substitutional Ti–S vacancy complex, with Ti at the W site, in freestanding monolayer 2H-WS<sub>2</sub> | rev-vdW-DF2 (remark: not checked against measurements) | E<sub>bind</sub> (neutral pair from neutral constituents, positive means attraction) 0.17 eV